DFT results

the (10-10) HfMoSi surface (P-62m, No. 189) (18.2 Å thick film) was studied in r2SCAN+SOC (remark: doubtful: it includes the strain energy of another functional's geometry), where its surface energy equals 2.50 J/m².
the (0 0 1) PdAu2Al6 surface (Immm, No. 71) (6.3 Å thick film) was studied in optB86b-vdW (remark: doubtful: it includes the strain energy of another functional's geometry), where its surface energy equals 1.34 J/m².
Within r2SCAN+SOC, the (11-20) CuInSn surface (R-3m, No. 166) (8.9 Å thick film) (remark: doubtful: it includes the strain energy of another functional's geometry) is found to have a surface energy of 0.62 J/m².
Within PET-MAD-S 1.6+D3(BJ) (machine-learned potential), the (11-20) surface of InGa3BP5 (R3m) (5.7 Å film) (remark: doubtful: the cells may differ in a second way, such as a distortion that only some of them made, so their differences needn't come from the stated change) is found to have a surface energy of 0.82 J/m².
Within PBEsol, the (11-20) Ta3NbC2N2 surface (P-6m2, No. 187) (7.4 Å thick film) is found to have a surface energy of 3.08 J/m².
the (1 0 0) BaRu2BP surface (I4mm, No. 107) (8.0 Å thick film) was studied in r2SCAN, where its surface energy equals 1.68 J/m².
the (1 0 1) Pd3CuGa2 surface (P4/mmm, No. 123) (11.7 Å thick film) was studied in r2SCAN, where its surface energy equals 1.50 J/m².
Within HSE06, the (1 1 0) Heusler TaNi2Al surface (10.5 Å thick film) (remark: doubtful: it includes the strain energy of another functional's geometry) is found to have a surface energy of 2.23 J/m².